Mn₃Co₄Al intermetallic in Im3̄m, pair: Al Mn by a learned potential -> minimum MLIP antisite pair formation energy (cells relaxed with the MLIP, not with DFT) 0.01 eV, machine-learned potential energy difference, lowest competing ordering minus the given structure, in cells relaxed by that potential and not by DFT (smallest cells, or any size if clearly below that structure) -9 meV/atom
Sc₄SbTe₃ in P6₃/mmc, pair: Sb Te by a learned potential -> minimum MLIP antisite pair formation energy (cells relaxed with the MLIP, not with DFT) -0.02 eV, machine-learned potential energy difference, lowest competing ordering minus the given structure, in cells relaxed by that potential and not by DFT (smallest cells, or any size if clearly below that structure) 9 meV/atom